First-principles data

## Rb2GeClIBr2 (Immm)
r²SCAN results
avg. NN distance (I): 2.877 Å